Calculated properties

r2SCAN+rVV10 run on OSG (SiCOH) with one methyl group per Si atom (modeled as Si₂₂C₂₂O₃₃H₆₆), reaction Si-CH3 + H2S → Si-SH + CH4 of one molecule with one Si-CH3 bond, at one 1.84 Å bond picked as typical, with the attacked Si bonded to O at 1.63, O at 1.63, O at 1.63 and C at 1.84 Å, and the leaving C to 3 H and 1 Si at angles of 111°, 111° and 111° to the bond, with the molecule beside it, before it reacts (remark: the glass is a bond-switching model) finished: d(Si–C) between the attacked and leaving atoms = 1.85 Å, distance of the molecule's sulfur atom from the attacked silicon atom = 3.86 Å, distance between the S of the molecule and the transferred H = 1.34 Å, distance d(C–H) between the leaving and transferred atoms = 2.87 Å